{"formula": "Zr8C2N", "sg": "C2/m", "xc": "r²SCAN", "ρλ along the worst axis [×10⁻¹⁶ Ω m²]": 26.2}
{"formula": "Y2Rh2Sn", "sg": "C2/c", "xc": "r²SCAN", "ρλ along the worst axis [×10⁻¹⁶ Ω m²]": 30.2}
{"formula": "La2AgAl7", "sg": "P-4m2", "xc": "r²SCAN", "ρλ along the worst axis [×10⁻¹⁶ Ω m²]": 51.3}
{"formula": "La3Cu3Ga8", "sg": "Immm", "xc": "r²SCAN", "ρλ along the worst axis [×10⁻¹⁶ Ω m²]": 48.9}